## fluorinated monoclinic HfO2(001) with 7.6 bridging F per nm², then modified by replacing O with 2 F at 0.9 per nm², recoil ejection of HfF3 from the surface, HfF3 (bridging ligands included) given a 23.94 eV kick normal to and out of the surface, 4 Hf-O and 3 F-Hf bonds to the surface, Hf lying 2.30 Å below the top atom, 1.06 nm² lateral cell, 0 K, one MD run, desorbing fragment = kicked atoms with retained ligands, minus any fragments that broke loose
r2SCAN molecular dynamics results
remark: may be off, as the trajectory didn't conserve energy well
Δz_frag at t = 109.7 fs: 3.51 Å
Δz_frag at t = 132.56 fs: 4.04 Å
Δz_frag at t = 155.92 fs: 4.53 Å
Δz_frag at t = 183.44 fs: 5.02 Å
Δz_frag at t = 214.03 fs: 5.52 Å
Δz_frag at t = 246.94 fs: 6.05 Å

## polar orthorhombic (Pca21) Hf0.25Zr0.75O2 with Si on 3.12% of the cation sites, stress-free, one quasi-random Zr24Hf7SiO64 cell, single domain, axis 1 the long one and 3 along the polarization as counted from fluorite
r2SCAN+rVV10 results
remark: not checked against measurements
e33: -1.72 C/m²
e31: -1.94 C/m²
e32: -1.79 C/m²
e15: -0.39 C/m²
e24: 1.26 C/m²

## substitutional Ru_Si at the coincidence-site interface of C54-structure TiSi2(001) with TiN(111) terminated by Ti, 1 solute atom/1.38 nm², supercell matching 7:19 surface cells, rotation θ = 4.2°, ε(TiN) = -3.1%, -3.6%, with a < b < c
PBEsol results
remark: the same calculation in r2SCAN missed its lab check; an idealized interface, with no sites tried inside the TiN; may depend strongly on the coverage; the host has moments that may be an artifact; the interface was relaxed in a higher electronic state; the conductor would break within itself first
change in ideal work of separation per segregant atom, Rice-Wang thermodynamic model, segregant on the TiSi2 fracture surface (negative if embrittling): -0.04 eV

## amorphous In-Zn-O with In:Zn = 1:2, Zn atom (bonded to 4 O; 3.31 Å from the defect) at an O vacancy holding one H (charge +1; as H on metal; the missing O was bonded to 1 In and 3 Zn; nearest metals Zn at 1.9 Å, Zn at 1.9 Å, In at 2.4 Å, Zn at 2.8 Å and In at 3.0 Å)
r2SCAN results
remark: not checked against measurements; a learned potential made the glass; includes a lasting rearrangement of the glass; without the cell's charged background, about 0.2 eV higher per unit of positive charge; with the core hole its sign may differ
ΔE_B(Zn 1s, initial state) with respect to the pristine-film Zn average: -0.11 eV
initial-state Zn 1s core-level binding energy shift relative to the same atom in the defect-free structure: -0.16 eV

## Si0.5Ge0.5(100)(2×1) with one H at each end of every dimer, after taking up 2.4 × 10¹⁴ HF/cm², recoil ejection of F from the surface, kick along the outward normal to the F atom, which has 1 F-Si bond to the surface and is outermost, 1.22 nm² cell at 0 K, one trajectory after a recoil of 5.374 eV, the departing fragment being the kicked atoms with any ligands that hung on them, less any that have broken away
r2SCAN molecular dynamics results
remark: may be off, as the trajectory didn't conserve energy well
departing fragment's kinetic energy normal to the surface at 7.6 fs: 4.06 eV
departing fragment's kinetic energy normal to the surface at 16.44 fs: 2.10 eV
departing fragment's kinetic energy normal to the surface at 32.94 fs: 0.13 eV
departing fragment's kinetic energy normal to the surface at 112.44 fs: 0.24 eV

## F-for-O substitution in amorphous In-Ga oxide with 2 In to every 1 Ga
DD-PBE0 results
remark: a learned potential made the glass; not checked against measurements; a lower hop is often missed; one hop doesn't show how mobile it is; the sites that gave a value needn't be typical
SD of the lowest hop barrier over sites, F hopping at charge +1: 0.73 eV

## a single Cr adatom on bare monoclinic ZrO2(-111)
transition-state theory on PBEsol with r2SCAN+rVV10's prefactor results
remark: the same calculation in r2SCAN+rVV10 missed its lab check on barriers; assumes that the spin changes freely along the path
site-to-site jump frequency per path along the easiest direction at 25 °C: 3.1e-07 s⁻¹
site-to-site jump frequency per path along the easiest direction at 100 °C: 0.0034 s⁻¹
site-to-site jump frequency per path along the easiest direction at 250 °C: 140 s⁻¹
site-to-site jump frequency per path along the easiest direction at 400 °C: 51000 s⁻¹

## Zr-O cleavage reaction in the wet etch of Zr silicate by aqueous HF2⁻ (model cluster Zr(OSiH3)2(OH)-OSiH3), 3 extra explicit H2O, [etchant] = 1 M, incoming ligand coordinates to the metal first
LC-ωPBE-D3(BJ)/SMD//B3LYP-D4 results
remark: this method missed its lab check; the change with temperature is unreliable; another path, with a much lower barrier, may be taken instead; the metal has fewer neighbors than in many solids, so may react far more easily than its film; the metal may hold too few waters; ωB97M-V's barriers on metals are below measured ones; forms with a further bridge, which can be much lower, were left out
log10(k_Eyring/s⁻¹) per bond at 80 °C with 1 mol/L etchant: 4.2

## GaSb(110) surface without adsorbates, reaction CBr4(g) → CBr3* + Br* (dissociative adsorption; CBr3 goes to the Sb atom and Br to the Ga atom) at two bonded surface atoms (bare Ga and bare Sb), 1.58 nm² slab cell
HSE06-D3(BJ)//r2SCAN+rVV10 results
remark: not checked against measurements
adsorption energy before reaction (negative if bound): -0.76 eV
E(product) − E(separated reactants): -2.72 eV

## NH2- and H-passivated Si(100)-2×1 (one of each per dimer, NH2 lining one side of the row and H the other), Si atom (bonded to 4 Cl, and to N of the surface) of intact adsorbed SiCl4, surface coverage 0.85 nm⁻²
r2SCAN on r2SCAN+rVV10 geometries results
remark: less sure, as electrons probably drifted into a level that the hole pulls down
Bader charge on Si in the core-hole state, including the charge of the hole: 2.17 e
core-hole-induced increase in the adsorbate's Bader electron count (overestimates CT): 0.39

## CH3NCH2CH(CH3)O* → CH3CHCH2NCH3* + O* step on a θ-CuAl2(101) slab with mixed Al/Cu termination
RPBE//rev-vdW-DF2 results
remark: not checked against measurements; the surface itself rearranges
ΔE_r (each adsorbed species calculated separately): -0.48 eV

## unpassivated Ge(100) reconstructed into asymmetric dimers with p(2×2) periodicity, gain peak (mostly the antisymmetric N-C stretch of CH3 bonded to N; the lower in wavenumber of 2 such) in the infrared difference spectrum (after less before, reacting groups only, field normal to the surface, 20 cm-1 line width) of the step Hf(NMe2)4 → Hf(NMe2)3* + NMe2*, lateral cell size 1.3 nm²
r2SCAN+rVV10 results
remark: not checked against measurements; the product may have lower forms
IR intensity gain per cell, expressed as a single line of equal peak height: 1.7 km/mol

## reaction (Cp)* → cyclo[CCHCHCHCH]* + H* on Al-terminated D023-ZrAl3(110)
RPBE//rev-vdW-DF2 results
remark: not checked against measurements
ΔE_r (each adsorbed species calculated separately): 0.30 eV

## the gas-phase ligand exchange Rh(hfac)(CO)2 + SiH2Cl2 → RhCl(CO)2 + SiH2ClOC(CF3)(CHC(CF3)(O)), hfac: hexafluoroacetylacetonate
r2SCAN-D4//ωB97X-D3(BJ) results
remark: not checked against measurements
298 K reaction enthalpy: 119.3 kJ mol⁻¹

## Mo3Si (trimolybdenum silicide) (space group Pm-3n), random distribution of F on the Mo sublattice, concentration 8% on the molybdenum sublattice, 6.2 per 100 sites overall
r2SCAN on PBEsol geometries results
remark: many defects may have changed form on relaxing
approx. Si share of PDOS(E_F): 2 %
approx. Mo share of PDOS(E_F): 96 %
approx. F share of PDOS(E_F): 1 %

## non-crystalline In–Ga–Zn oxide with [In]:[Ga]:[Zn] = 3:2:1, O atom (neighbours Ga at 1.87 Å (which has 4 O), In at 2.18 Å (6 O), In at 2.28 Å (6 O), In at 2.31 Å (6 O)), defect-free quenched configuration #5
HSE06 ΔSCF on r2SCAN geometries results
remark: not checked against measurements; a learned potential made the glass
oxygen 1s core-level binding energy minus its mean value in the film without defects: 0.07 eV

## (101) face of α-cristobalite (SiO2) bearing 4.9 single silanols (≡Si–OH) per square nanometre, reaction Zn-O-H* + InMe3 → Zn-O-InMe2* + CH4 (next cycle's ligand exchange; following O-H* + ZnMe2 → O-ZnMe* + CH4 and then O-ZnMe* + H2O → O-Zn(OH)* + CH4; the grafted Zn is bonded to one O and one OH of the surface), periodic cell with a 1.63 nm² cross section
r2SCAN+rVV10 results
remark: not checked against measurements
reactant adsorption energy (negative if bound): -1.12 eV

## Nb3Al (space group Pm-3n), free-standing 0.46 nm thick (100) film, 3 atomic layers, both faces Al/Nb-terminated, 300 K, current along the more conductive in-plane <100> axis
r2SCAN results
remark: not checked against measurements; magnetic here, unlike the bulk, perhaps spuriously; functionals differ widely on its moments
ballistic Landauer conductance per width: 3.18 G₀/nm
area-normalized ballistic conductance: 0.541 ×10¹⁵ S/m²
ballistic G/A as a fraction of the bulk value: 0.561
σ/σ_bulk (same constant τ): 0.741
majority-spin ballistic conductance fraction G_maj/(G_maj + G_min): 66 %

## Pca2₁ HfO2 with 6.25% Ba on cation sites, compensated by vacancies on 3.12% of O sites, ε_xx = ε_yy = +2% referred to the polar phase's (001) plane, this phase's own lowest-energy orientation, one SQS realization, Hf30Ba2O62
r2SCAN+rVV10 results
cell volume divided by the number of cation sites: 34.23 Å^3
mean biaxial stress (tension positive): 3.7 GPa

## amorphous In2O3, nearest metal to an H on metal at interstitial H (charge -1)
LAK on r2SCAN geometries results
remark: such values missed their lab check, which had only other elements; a learned potential made the glass; some sites aren't minima in HSE06; some sites include a lasting rearrangement of the glass; most sites probably have a lower form
average absolute quadrupolar coupling constant C_Q of In-115, 3 sites bonded to 6 O and 1 H: 187 MHz

## adsorbate-free GaN(10-10), gain peak (mostly the antisymmetric deformation of CH3 bonded to N; the lower in wavenumber of 2 such) in the infrared difference spectrum (after less before, reacting groups only, field normal to the surface, 20 cm-1 line width) of the step Hf(NMe2)4 → Hf(NMe2)3* + NMe2*, lateral cell size 1.0 nm²
r2SCAN+rVV10 results
remark: not checked against measurements; the product may have lower forms
IR intensity gain per cell, expressed as a single line of equal peak height: 3.6 km/mol

## the gas-phase protolysis TaCl5 + PH3 → Ta(PH2)Cl4 + HCl
ωB97X-D3(BJ) results
Δ_rS(298 K, 1 bar): 5.9 J/(mol K)
zero-point energy difference (products minus reactants): -1.1 kJ mol⁻¹

## a-Ga2O3, O atom (bonded to 3 Ga; 2.62 Å from the defect) at an O vacancy holding one H (charge +1; as H on metal; the missing O was bonded to 3 Ga; nearest metals Ga at 1.9 Å, Ga at 2.1 Å, Ga at 2.1 Å, Ga at 3.0 Å and Ga at 3.2 Å)
LAK on r2SCAN geometries results
remark: such values missed their lab check; a learned potential made the glass
C_Q(¹⁷O): 5.12 MHz

## a-TiO2(001) (a = anatase), initially bare, with 10.9 O per nm² each replaced by 2 F, lateral cell area of 1.28 nm²
r2SCAN+rVV10 results
remark: a rebuilt layer, which a real surface needn't reach; the starting surface has a lower form
no. of broken back bonds (whole cell): 1

## Au (gold) (space group Fm-3m), solute Ti atoms
RPBE on r2SCAN geometries results
remark: the same calculation in r2SCAN missed its lab check on differences between solutes; a moment differs between the k-meshes; this route is in doubt
activation energy for vacancy-mediated diffusion at equilibrium, referenced to the most stable site: 1.34 eV

## reaction Ti(CH3CH(CH3)O)4* → Ti(CH3CH(CH3)O)3(CH3C(CH3)O)* + H* on Si-terminated C54-TiSi2(111) precovered with 8.8 Si per nm², simulation cell of 1.82 nm² in the surface plane
harmonic transition-state theory on RPBE//rev-vdW-DF2 results
remark: the barrier may be too high, as the path starts above the reactants' lowest state; the search may have missed a lower arrangement of the layer; may be too fast, as any rise to the separated fragments isn't counted; the reactant is unbound in this method, so this means little
log10(k_1/s⁻¹), forward step, T = 200 °C: -3.4
log10(k_1/s⁻¹), forward step, T = 300 °C: -0.5
log10(k_1/s⁻¹), forward step, T = 400 °C: 1.5

## solid Ti(C12H21Si)2(NH2) (C12H21Si has SMILES Cc1c(C)c([Si](C)(C)C)[c-](C)c1C), molecular solid crystallizing in P-1, primitive cell containing 2 formula units
rev-vdW-DF2 results
mean r(Ti–N): 1.955 Å
mean r(Ti–C): 2.404 Å
intermolecular d_min(C···H): 2.61 Å
nearest H–H distance between neighbouring molecules: 2.13 Å
nearest C–C distance between neighbouring molecules: 3.46 Å

## aqueous HF attack on the Si-H bond of Si(SiH3)(OH)2-H, a cluster model of silicon, in the presence of H3O⁺, extra explicit H2O: 3, etchant: 1 mol/L, preassociated, mechanism: associative
PBE0-D3(BJ)/SMD//B3LYP-D4 results
remark: this method missed its lab check; the change with temperature is unreliable
log10 k (Eyring, per bond, k in s⁻¹, 80 °C, 1 M preassociated etchant): 2.2

## V_O near the SiO2/Si0.75Ge0.25(001) interface, Si0.75Ge0.25 strained to Si, 2.0 Å into the amorphous SiO2 from interface 1, total charge 0, reaction: Si-Si + NH3 → Si-NH2 + H-Si
r2SCAN+rVV10 results
remark: one path at one site in one model; an end point may not be fully relaxed; may include a change elsewhere in the stack; more than one step, with one saddle converged; the path dips below its end; not checked against measurements
backward barrier: 1.03 eV

## HfSiO4 (hafnium(IV) silicate) (space group I41/amd), substitutional Y on the Hf site (Y_Hf), spin magnetic moments of 1 and 0 μB in charge states 0 and -1, respectively
DD-r2SCAN results
mass-weighted lattice relaxation ΔQ between the 0 and -1 charge states: 3.65 amu^½ Å
ΔR_max between charge states 0 and -1: 0.37 Å

## Si–Si bond scission by aqueous OH⁻ in SiF3-Si(SiH3)(GeH3)2 (SiGe cluster model), 1 M etchant, 3 more waters treated explicitly, associative channel
ωB97M-V/C-PCM//B3LYP-D4 results
remark: this method missed its lab check; the change with temperature is unreliable
log10(k_Eyring/s⁻¹) per bond at 80 °C with 1 mol/L etchant: 4.7

## the reaction Ru(tmm)(CO)3* → Ru(CO)3* + tmm* on Ru(10-15) precovered with 8.9 O per nm², 1.69 nm² cell, tmm: trimethylenemethane
RPBE//rev-vdW-DF2 results
remark: the layer has a lower arrangement that the search missed; the layer rearranges into a higher form than its reference, and a lower one may exist; the search may have missed a lower arrangement of the layer; the clean surface's value is doubtful
transition-state energy relative to that on the clean surface, both referenced to the gas phase: 2.92 eV